[HSE12s] SrSnNb2O8 [C2/m]: calculated smallest direct gap = 6.301 eV, shear modulus (Hill average) = 30.47 GPa, Young's modulus (Hill average) = 77.14 GPa, Poisson's ratio (Hill average) = 0.266, longitudinal speed of sound in a polycrystal = 4.669 km/s, transverse speed of sound in a polycrystal = 2.636 km/s